First-principles data

Crystal, Symmetry, Case, Functional, E_vac − EF [eV]
La, -, "(10-10) film, about 10 Å thick", DFT (LDA), 3.19
K3P, P63/mmc, "(10-10) surface, 9.9 Å film", DFT-PBEsol, 1.95
marcasite-type NiSb₂(001) surface, -, slab thickness = 11.7 Å, r²SCAN+rVV10, 4.76
TiTaAl₄(010) surface, "Amm2, #38", slab thickness = 7.9 Å, optB88-vdW, 4.58